DFT results

HSE06-D3(BJ)//r²SCAN+rVV10 run on Cu native-oxide surrogate, Cu2O(100) with 5.6 bridging OH per square nanometer, reaction C4H10O3P* + H2O → BuPO3H2 + OH* at a full inhibitor layer of butylphosphonic acid (bound by BuPO3H2 + OH* → PC4H10O3* + H2O; 5.6 per nm²), surface cell area 1.43 nm² (remark: r2SCAN+rVV10 missed its lab check on layers' densities and losses; a higher saddle may lie on the way) finished: activation barrier (from the adsorbed state) = 1.39 eV, transition-state energy (relative to the separated reactants) = 1.26 eV
rev-vdW-DF2//r²SCAN+rVV10 run on otherwise hydrogen-terminated Ge(110) surface, reaction Si2H6(g) → SiH3* + SiH3* (dissociative adsorption) at two bonded surface atoms (bare Ge and bare Ge), 1.36 nm² supercell (remark: r2SCAN+rVV10 missed its lab check on barriers) finished: activation barrier (from the adsorbed state) = 0.92 eV, transition-state energy (relative to the separated reactants) = 0.58 eV, reverse barrier = 2.15 eV, overall barrier (largest rise from any state to a later one) = 0.92 eV
ωB97M-V//r²SCAN+rVV10 run on amorphous SiO2 with 4.1 OH per nm², etch step (*O)3Si(OH) + HF(g) → (*O)2SiF(OH) + *OH (HF breaking the Si-O back bond), at a site where one Si atom starts bonded to O at 1.59, O at 1.61, O at 1.64, O at 1.65 Å, 1.45 nm² cell (remark: r2SCAN+rVV10 missed its lab check on barriers; a higher saddle may lie on the way; one patch of a glass that a learned potential made; one site of one small amorphous model; the surface is metastable, as it has a lower form) finished: activation barrier (from the adsorbed state) = 1.38 eV, transition-state energy (relative to the separated reactants) = 0.76 eV, reverse barrier = 0.91 eV
RPBE//r²SCAN+rVV10 run on F-terminated Si(100)-(2×1), one F per dimer atom, etch step (*Ge)SiF3 + *Ge-F → *Ge + *Ge + SiF4(g) (SiF4 leaving, with a neighbour's F; once the site has reacted with 2 F2; Ge in place of three of the site's Si neighbours), 1.18 nm² supercell (remark: r2SCAN+rVV10 missed its lab check on barriers) finished: activation barrier = 0.45 eV, reverse barrier (from the adsorbed products) = 1.67 eV
RPBE//r²SCAN+rVV10 run on bare TiN(100), reaction APTES → Si(OEt)2(C3H8N)* + OEt* (APTES = (3-aminopropyl)triethoxysilane), 1.16 nm² cell (remark: r2SCAN+rVV10 missed its lab check on barriers; crowded by its periodic images) finished: activation barrier (from the adsorbed state) = 0.23 eV, transition-state energy (relative to the separated reactants) = 0.91 eV
rev-vdW-DF2//r²SCAN+rVV10 run on clean Mo(110) surface, reaction Ru(EtCp)2 → Ru(EtCp)* + EtCp* (Ru(EtCp)2 = bis(ethylcyclopentadienyl)ruthenium), surface cell area 1.12 nm² (remark: r2SCAN+rVV10 missed its lab check on barriers; a higher saddle may lie on the way; crowded by its periodic images; the adsorbed molecule has a nearly broken bond) finished: activation barrier (from the adsorbed state) = 0.85 eV
r²SCAN+rVV10 run on amorphous HfO2 with 6.7 OH/nm², reaction O-H* + SiMe2(nBu)(NMe2) → O-SiMe2(nBu)* + HNMe2 (SiMe2(nBu)(NMe2) = butyl(dimethylamino)dimethylsilane), surface cell area 1.19 nm² (remark: this method missed its lab check on barriers; crowded by its periodic images; one patch of a glass that a learned potential made) finished: activation barrier (from the adsorbed state) = 1.09 eV
ωB97M-V//r²SCAN+rVV10 run on pristine (101) facet of anatase TiO2, etch step NF3(g) → F (on 1 Ti) + F (on 2 Ti) + NF (on 1 O), which frees NOF (NF3 breaking its N-F bond), 1.16 nm² supercell (remark: not checked against measurements) finished: activation barrier (from the adsorbed state) = 1.18 eV, transition-state energy (relative to the separated reactants) = 0.75 eV, reverse barrier = 4.63 eV, overall barrier (largest rise from any state to a later one) = 1.18 eV
HSE06-D3(BJ)//r²SCAN+rVV10 run on otherwise H-covered (000-1) surface of 4H-SiC, reaction H2(g) + Cl* → H* + HCl(g) (exchange with a surface group; the two bonds swap partners) at a surface C atom, with an H-terminated C neighbour, 0.98 nm² supercell (remark: not checked against measurements) finished: activation barrier (from the adsorbed state) = 2.90 eV, transition-state energy (relative to the separated reactants) = 2.83 eV, reverse barrier (from the adsorbed products) = 3.73 eV
r²SCAN+rVV10 run on amorphous Si3N4 with surface densities of 4.3 NH2 and 4.3 NH per nm², reaction C2F3O2* + H* → CHF3 + CO2* at a full inhibitor layer of CF3COOH (bound by CF3COOH + NH2* → C2O2F3* + NH3; 3.4 per nm²), surface cell area 1.16 nm² (remark: this method missed its lab check on layers' densities and losses; its edge-sharing tetrahedra may be unusually reactive; one patch of a glass that a learned potential made; the slab has a lower form) finished: activation barrier = 2.97 eV, reaction energy (to the adsorbed products) = -0.32 eV, reaction energy (to the separated products) = 0.17 eV, desorption energy of the gaseous product = 0.49 eV
RPBE//r²SCAN+rVV10 run on clean β-Ga2O3(010) surface, ligand transfer O* + MoF6 → O-MoF5* + F*, which hands F to a top Ga atom (originally bonded to 3 O), 1.37 nm² supercell (remark: not checked against measurements; a surface atom is also pulled from its site; the surface is metastable, as it has a lower form) finished: activation barrier (from the adsorbed state) = 0.79 eV
r²SCAN on r²SCAN+rVV10 geometries run on Si44N62H26 model of a-SiN:H with 20% hydrogen content, reaction Si-H + H2S → Si-SH + H2 of one molecule with one Si-H bond, for one typical Si–H bond of length 1.48 Å, with Si bound to 2 H and 2 N and the departing H bound to 1 Si (remark: barely checked against measurements; the glass is a bond-switching model; other bonds change too; probably about 0.2 eV too low, to judge by coupled cluster on molecules; includes the molecule's move from another atom, where it may react more easily) finished: activation barrier (from the molecule's lowest state beside the bond) = 1.11 eV
RPBE//r²SCAN+rVV10 run on otherwise clean Si0.5Ge0.5(001)-(2×1) coherently strained to Si (−2.0% strain), reaction H* + H* → H2(g) (recombinative desorption) at the two atoms of one dimer (Si-H and Ge-H), 2.36 nm² supercell (remark: r2SCAN+rVV10 missed its lab check on barriers; a higher saddle may lie on the way; one random arrangement of the alloy; other bonds change too; the reference surface relaxed to a lower form; the surface rearranged as it relaxed) finished: activation barrier = 1.86 eV, reverse barrier (from the adsorbed products) = 0.67 eV
r²SCAN+rVV10 run on Al3O3N glass, reaction Al-N + H2O → Al-OH + H-N of one molecule with one Al-N bond, one 1.87 Å bond chosen for a low-energy saddle point, first shell 3 O + 1 N around the attacked Al and 4 Al around the leaving N, whose remaining bonds make angles of 87°, 116° and 129° with that bond (remark: barely checked against measurements; a learned potential made the glass; other bonds change too; probably about 0.2 eV too low, to judge by coupled cluster on molecules; the search is unsure in glasses with a metal; includes the molecule's move from another atom, where it may react more easily; the attacked bond doesn't fully break) finished: activation barrier (from the molecule's lowest state beside the bond) = 0.49 eV
ωB97M-V//r²SCAN+rVV10 run on amorphous Al2O3 with 7.2 OH/nm², reaction C3H9OSi* + H* → C3H10OSi at a full inhibitor layer of hexamethyldisilazane (bound by SiMe3(NHSiMe3) + H* → SiC3H9* + SiC3H11N; 2.7 per nm²), surface cell area 1.11 nm² (remark: r2SCAN+rVV10 missed its lab check on layers' densities and losses; one patch of a glass that a learned potential made; the slab has a lower form) finished: activation barrier = 0.55 eV, reaction energy (to the adsorbed products) = 0.30 eV, reaction energy (to the separated products) = 1.49 eV, desorption energy of the gaseous product = 1.19 eV
r²SCAN+rVV10 run on hydroxylated monoclinic ZrO2(-111), with 4.5 bridging OH per nm², carrying the product of O-H* + MoO2Cl2 → O-MoO2Cl* + HCl, reaction MoO2Cl* + H2 → MoHOCl(OH)*, surface cell area 1.33 nm² (remark: not checked against measurements; the precursor's own reaction is doubtful) finished: activation barrier (from the adsorbed state) = 1.72 eV, transition-state energy (relative to the separated reactants) = 1.53 eV, reaction energy (from the separated reactants to the adsorbed products) = 0.43 eV
RPBE//r²SCAN+rVV10 run on bare W(110), reaction C4H7O* + H2 → butanal + H* at a full inhibitor layer of butanal (bound by butanal → C4H7O* + ½ H2; 4.0 per nm²), 1.48 nm² cell (remark: r2SCAN+rVV10 missed its lab check on layers' densities and losses; a lower path may exist; the saddle may be that of another motion) finished: activation barrier (from the adsorbed state) = 1.33 eV, transition-state energy (relative to the separated reactants) = 1.45 eV
rev-vdW-DF2//r²SCAN+rVV10 run on clean Ru(0001) surface, reaction MoCl5 → MoCl5* (between the inhibitors) at a full inhibitor layer of butanethiol (bound by BuSH → C4H9S* + ½ H2; 5.7 per nm²), less one molecule per cell,, surface cell area 1.57 nm² (remark: not checked against measurements; the adsorbed precursor is ionized, so this holds only at about one per cell; the inhibitors move aside, over an unknown barrier; the top may be a constrained point on the way into the layer) finished: activation barrier (from the adsorbed state) = 0.43 eV
r²SCAN on r²SCAN+rVV10 geometries run on Si28B24N54C8H10 model of amorphous SiBCN with 8 at.% hydrogen, reaction Si-C + H2O → Si-OH + H-C of one molecule with one Si-C bond, cleavage of one 1.82 Å bond selected for a low-lying TS, attacked Si coordinated to 3 N and 1 C, departing C to 1 B and 2 Si at 106° and 133° relative to the cleaved bond (remark: barely checked against measurements; the glass is a bond-switching model; other bonds change too; this glass's gap and easiest reactions may be those of defects; probably about 0.2 eV too low, to judge by coupled cluster on molecules; the attacked bond doesn't fully break) finished: activation barrier (from the molecule's lowest state beside the bond) = 0.72 eV
RPBE//r²SCAN+rVV10 run on otherwise uncovered (11-20) surface of GaN, reaction H2(g) + CH3* → H* + CH4(g) (exchange with a surface group; the molecule's H atom bonds to the surface group's C atom, and the rest of the molecule stays on the surface) at a surface Ga atom, with an H-terminated N neighbour, 1.14 nm² supercell (remark: not checked against measurements; a state may be no true minimum) finished: activation barrier (from the adsorbed state) = 1.31 eV, overall barrier (largest rise from any state to a later one, desorption included) = 1.42 eV
rev-vdW-DF2//r²SCAN+rVV10 run on Rh(111) clean surface, reaction AlHMe2 → AlMe2* + H* (dissociative adsorption), 0.99 nm² supercell (remark: r2SCAN+rVV10 missed its lab check on barriers; a higher saddle may lie on the way; its electronic state is in doubt; r2SCAN+rVV10's magnetism here may be an artefact; the saddle covers only a later part of the step) finished: activation barrier (from the start of the path) = 0.03 eV, transition-state energy (relative to the separated reactants) = -2.98 eV
PBE0-D3(BJ) on r²SCAN+rVV10 geometries run on Si40O40N18C10H14 model of amorphous SiOCN with 11 at.% hydrogen, reaction Si-C + NH3 → Si-NH2 + H-C of one molecule with one Si-C bond, at the bond with the lowest TS energy found (remark: barely checked against measurements; the glass is a bond-switching model; probably about 0.2 eV too low, to judge by coupled cluster on molecules; includes the molecule's move from another atom, where it may react more easily) finished: activation barrier (from the molecule's lowest state beside the bond) = 0.55 eV
RPBE//r²SCAN+rVV10 run on Pt(111), with a quarter layer of O in fcc hollows (2×2), etch step *Pt + *OH + HF(g) → *Pt-F + H2O(g) (HF turning OH into H2O; once the site has reacted with 1 HF), 1.07 nm² supercell (remark: not checked against measurements; a lower path may exist; its electronic state is in doubt) finished: activation barrier (from the adsorbed state) = 0.06 eV, transition-state energy (relative to the separated reactants) = 0.02 eV, reverse barrier (from the adsorbed products) = 0.52 eV, overall barrier (largest rise from any state to a later one, desorption included) = 0.69 eV
rev-vdW-DF2//r²SCAN+rVV10 run on AlN (10-10) surface, NH2:Al = 1:1 and H:N = 1:1 in the top layer, NH2 on Al and H on N, reaction N-AlMe2* + H → N-AlMe* + CH4 (ligand's removal by a hydrogen atom; following N-H* + AlMe3 → N-AlMe2* + CH4; the grafted Al is bonded to one N and one NH2 of the surface), 0.93 nm² supercell (remark: not checked against measurements) finished: activation barrier (from the adsorbed state) = 0.80 eV, transition-state energy (relative to the separated reactants) = 0.48 eV, reverse barrier (from the adsorbed products) = 2.03 eV